Simulation summary

cubic Y2O3 [Ia-3], Ni on Y's site, charge -2, spin 1/2, on the Y site with 6 O at a mean 2.28 Å, about C1 symmetry, nucleus: Y with 6 O at 2.21 to 2.35 Å, 3.21 Å from the atom with the most spin
functional: r2SCAN on HSE06 geometries
remark: hardly checked against measurements for such a metal; the isotropic part lacks core polarization
⁸⁹Y Fermi contact coupling a_iso: 2.62 MHz
axial component b of the ⁸⁹Y hyperfine tensor (where A∥ = a + 2b): 0.47 MHz